{"compound": "NiIn2SnO6", "space_group": "No. 146", "method": "r2SCAN+U", "average phonon frequency of the Ni atoms [cm-1]": 210, "average phonon frequency of the In atoms [cm-1]": 174, "average phonon frequency of the Sn atoms [cm-1]": 213, "average phonon frequency of the O atoms [cm-1]": 443}
{"compound": "BiMgRuO6", "space_group": "No. 163", "method": "DFT-r2SCAN", "average phonon frequency of the Bi atoms [cm-1]": 135, "average phonon frequency of the Mg atoms [cm-1]": 245, "average phonon frequency of the Ru atoms [cm-1]": 263, "average phonon frequency of the O atoms [cm-1]": 430}
{"compound": "calcium thiocyanate (Ca(SCN)2)", "space_group": "No. 15", "method": "DFT-r2SCAN", "average phonon frequency of the Ca atoms [cm-1]": 162, "average phonon frequency of the C atoms [cm-1]": 763, "average phonon frequency of the N atoms [cm-1]": 557, "average phonon frequency of the S atoms [cm-1]": 238}
{"compound": "Nb3S4", "space_group": "No. 176", "method": "DFT-r2SCAN", "average phonon frequency of the Nb atoms [cm-1]": 181, "average phonon frequency of the S atoms [cm-1]": 296}
{"compound": "NaCdAlF6", "space_group": "No. 62", "method": "DFT-r2SCAN", "average phonon frequency of the Na atoms [cm-1]": 177, "average phonon frequency of the Cd atoms [cm-1]": 138, "average phonon frequency of the Al atoms [cm-1]": 461, "average phonon frequency of the F atoms [cm-1]": 312}
{"compound": "Zr3O3N2", "space_group": "No. 8", "method": "DFT-r2SCAN", "average phonon frequency of the Zr atoms [cm-1]": 225, "average phonon frequency of the O atoms [cm-1]": 415, "average phonon frequency of the N atoms [cm-1]": 531}
{"compound": "CdI2-type manganese iodide", "method": "r2SCAN+U+rVV10", "average phonon frequency of the Mn atoms [cm-1]": 127, "average phonon frequency of the I atoms [cm-1]": 82}
{"compound": "CsAgF3", "space_group": "No. 140", "method": "DFT-r2SCAN", "first moment of the normalized phonon density of states [cm-1]": 175, "Debye temperature from the mean phonon frequency [K]": 335, "largest phonon band gap [cm-1]": 0, "ZPVE [meV per atom]": 32.5, "gravimetric heat capacity at constant volume (298 K) [J g⁻¹ K⁻¹]": 0.388}
{"compound": "LiBaAs", "space_group": "No. 187", "method": "r2SCAN+rVV10", "average phonon frequency of the Li atoms [cm-1]": 341, "average phonon frequency of the Ba atoms [cm-1]": 80, "average phonon frequency of the As atoms [cm-1]": 116}
{"compound": "CdI2-type magnesium iodide", "method": "r2SCAN+rVV10", "average phonon frequency of the Mg atoms [cm-1]": 193, "average phonon frequency of the I atoms [cm-1]": 80}
{"compound": "harmunite (calcium ferrite)", "method": "r2SCAN+U", "average phonon frequency of the Ca atoms [cm-1]": 239, "average phonon frequency of the Fe atoms [cm-1]": 244, "average phonon frequency of the O atoms [cm-1]": 419}
{"compound": "AgCrTiS4", "space_group": "No. 24", "method": "DFT-r2SCAN", "average phonon frequency of the Ag atoms [cm-1]": 95, "average phonon frequency of the Cr atoms [cm-1]": 214, "average phonon frequency of the Ti atoms [cm-1]": 177, "average phonon frequency of the S atoms [cm-1]": 258}
{"compound": "indium monosulfide (InS)", "space_group": "No. 12", "method": "r2SCAN+rVV10", "average phonon frequency of the In atoms [cm-1]": 112, "average phonon frequency of the S atoms [cm-1]": 237}
{"compound": "CsGd2Ag3Te5", "space_group": "No. 63", "method": "r2SCAN+rVV10", "average phonon frequency of the Cs atoms [cm-1]": 61, "average phonon frequency of the Ag atoms [cm-1]": 77, "average phonon frequency of the Gd atoms [cm-1]": 90, "average phonon frequency of the Te atoms [cm-1]": 103}
{"compound": "lithium titanyl phosphate (LiTiO(PO4))", "space_group": "No. 62", "method": "DFT-r2SCAN", "average phonon frequency of the Li atoms [cm-1]": 316, "average phonon frequency of the Ti atoms [cm-1]": 341, "average phonon frequency of the P atoms [cm-1]": 646, "average phonon frequency of the O atoms [cm-1]": 500}
{"compound": "Cu2InF6", "space_group": "Pnnm", "method": "DFT-r2SCAN", "first moment of the normalized phonon density of states [cm-1]": 230, "Debye temperature from the mean phonon frequency [K]": 441, "largest phonon band gap [cm-1]": 38, "ZPVE [meV per atom]": 42.7, "gravimetric heat capacity at constant volume (298 K) [J g⁻¹ K⁻¹]": 0.557}